{"compound": "Gd4Ni3C5 (101) surface", "space_group": "C2/m, #12", "method": "r2SCAN", "workfunction [eV]": 3.83}
{"compound": "Pt2Cd", "space_group": "I41/amd", "system": "(116) surface", "method": "RPBE", "workfunction [eV]": 4.71}
{"compound": "B2 ZrOs (110) surface", "method": "LDA", "workfunction [eV]": 4.55}
{"compound": "YZr2Sn (010) surface", "space_group": "Cmcm, #63", "method": "r²SCAN+rVV10", "workfunction [eV]": 2.98}
{"compound": "TiNb7 (116) surface", "space_group": "I4/mmm, #139", "method": "r2SCAN", "workfunction [eV]": 4.15}
{"compound": "Pt3Be2 (21-32) surface", "space_group": "P-3m1, #164", "method": "r2SCAN", "workfunction [eV]": 4.99}
{"compound": "MnFe3", "space_group": "P4/mmm", "system": "(212) surface", "method": "r2SCAN", "workfunction [eV]": 4.02}
{"compound": "Zr2V3Ni (21-30) surface", "space_group": "P63/mmc, #194", "method": "r2SCAN", "workfunction [eV]": 3.66}
{"compound": "trichromium silicide (100) surface", "space_group": "Pm-3n, #223", "method": "r2SCAN", "workfunction [eV]": 4.12, "lab value": "Cr3Si (phase not stated): work function = 3.23 eV (1400 K, thermionic emission)"}
{"compound": "Mn3N (10-10) surface", "space_group": "P6322, #182", "method": "r2SCAN", "workfunction [eV]": 3.40}
{"compound": "Sc5Te4 (110) surface", "space_group": "I4/m, #87", "method": "r2SCAN", "workfunction [eV]": 3.17}
{"compound": "IrGe (001) surface", "space_group": "Pnma, #62", "method": "r2SCAN", "workfunction [eV]": 4.67}